First-principles data

Compound	Space group	System	expt.	Method	Lattice parameter a [Å]	c-axis length [Å]	Density [g/cc]	Mean NN distance [Å]	Minimum first-shell distance around N [Å]	Maximum first-shell bond length around nitrogen [Å]
wurtzite AlN	P63mc	-0.75% uniaxial strain along [11-20]	unstrained AlN (P63mc): density = 3.255 g/cm³; unstrained AlN (wurtzite, P63mc): a = 3.112 Å	DFT (PBEsol)	3.114	4.996	3.260	1.889	1.889	1.904